First-principles data

Calculations on RuAl₅ (Pmmm, orthorhombic) with r2SCAN yield a DOS within ~0.2 eV of EF of 0.372 states/eV per atom, an unscreened plasma energy averaged over polarisation directions of 6.748 eV and a (ρλ)_avg over directions of 10.19 10⁻¹⁶ Ω m².
Calculations on InAl2P2As (I-4m2) with GFN1-xTB (tight binding) yield an elastic stiffness constant C44 of 37.71 GPa, a ν (Hill average) of 0.323, a Vickers hardness predicted by an empirical model of 4.166 GPa, a polycrystalline P-wave velocity of 5.343 km/s, a transverse elastic wave velocity in the polycrystal of 2.731 km/s and a Debye temperature from elastic constants of 320.9 K.
With r2SCAN+rVV10, we obtain for Ir4PdPt3 (I4/mmm) a formation energy per atom of 0.1 eV per atom.
With WC, we obtain for BaMgAgBi (F4̄3m, cubic) a formation energy per atom of -0.3 eV per atom.
Calculations on ZrIrCuZn (I-4m2) with r2SCAN yield a DOS within ~0.2 eV of EF of 0.509 states/eV per atom, a Fermi-surface average of vF of 3.381 10⁵ m/s, an unscreened plasma energy averaged over polarisation directions of 3.211 eV, an intraband plasma frequency ωp (E ∥ ab) of 3.348 eV, a c-axis Drude plasma frequency of 2.920 eV and a (ρλ)_avg over directions of 18.61 10⁻¹⁶ Ω m².
With r2SCAN, we obtain for CaCuF6 (R-3) (+1.6% biaxial strain in the (0001) plane, other dimensions held) a net spin moment of 0.1 μ_B/atom.
With LAK, we obtain for L12 TiPd3 (Pm-3m) (-3% uniaxial strain along [111]) (remark: doubtful: the average over energy may be far from the value at the Fermi level itself, and can even change the other way) a DOS within ~0.2 eV of EF of 0.611 states/eV per atom and a Fermi-surface average of vF of 2.131 10⁵ m/s.
With PET-MAD-S 1.6 (machine-learned potential), we obtain for Mg₃CuAl₃Ge₂ (P6̄2m, hexagonal) an elastic stiffness constant C44 of 33.75 GPa, a ν (Hill average) of 0.283, a polycrystalline P-wave velocity of 5.436 km/s, a transverse elastic wave velocity in the polycrystal of 2.988 km/s and a Debye temperature from elastic constants of 383.8 K.
With PBEsol+DMFT, we obtain for tetrapalladium sulfide (Pd₄S) (P4̄2₁c, tetragonal) (under uniaxial strain of +3.6% in the [100] direction) a largest screened d-shell local moment in the paramagnetic phase of 0.033 μ_B, a largest instantaneous d-shell magnetic moment of 0.716 μ_B and a quasiparticle mass enhancement of 1.095.
Calculations on Li4CaAs2 (R-3m) with GAM (remark: doubtful: it includes the strain energy of another functional's geometry) yield a formation energy per atom of -0.4 eV per atom.
Calculations on Zr₄Cu (I4/mmm, tetragonal) with r2SCAN (remark: doubtful) yield an intraband plasma frequency ωp (E ∥ ab) of 3.834 eV.
With vdW-DF-cx, we obtain for Pt₂Se₃Te (P3m1, trigonal) a DOS within ~0.2 eV of EF of 0.323 states/eV per atom.
Calculations on CGe3 (P-4m2) with r2SCAN yield an atomic volume of 17 Å³/atom.
With PBEsol, we obtain for BaMg₂SeS₂ (Immm, orthorhombic) a theoretical direct band gap of 1.691 eV.
With r2SCAN, we obtain for TlInSe2O6F2 (Pm) a hole effective mass (harmonic mean over directions) of 1.425 m₀ and a highest Γ-point phonon frequency of the simulation cell of 848.0 cm⁻¹.
Calculations on TlCaRhI₆ (P312, trigonal) with revPBE0 yield an atomic volume of 44 Å³/atom.
With r2SCAN, we obtain for ScY₂AlO₆ (C2/m, monoclinic) an effective mass of electrons of 0.98 m₀.
Calculations on barium indium oxide (Ba₂In₂O₅) (P4/mmm, tetragonal) with PBEsol yield a lowest optical-branch frequency at the BZ center (negative for an imaginary mode) of 44.16 cm⁻¹.
Calculations on NaTlS (P3m1) with PBEsol yield a directionally averaged long-wavelength refractive index of 2.590.
Calculations on Ca2Au2AsSb (P3m1) with PET-MAD-S 1.6 (machine-learned potential) (remark: without LO-TO splitting) yield a highest optical phonon frequency at Γ of 207 cm⁻¹.
With LDA, we obtain for eta-Ti₃N₂ (at 10 GPa) a DOS within ~0.2 eV of EF of 0.501 states/eV per atom.
With PBEsol, we obtain for ZrNi₂As₂ (I4/mmm, tetragonal) (remark: without LO-TO splitting) a highest optical phonon frequency at Γ of 284 cm⁻¹.
Calculations on WRu₃Si₂ (P4/mmm, tetragonal) with HISS yield an atomic volume of 13 Å³/atom.
With HSE06, we obtain for Al₃BN₄ (P4̄3m, cubic) (at 3 GPa) a theoretical direct band gap of 4.656 eV.